DFT results

ruthenium monosilicide (RuSi) [P4/nmm] by r²SCAN+rVV10 => ΔEf -0.49 eV per atom; vs lab value: RuSi (phase not stated): formation enthalpy = -67 kJ/mol (298 K)
VHfP [Pnma] by DFT-r2SCAN => ΔEf -1.17 eV per atom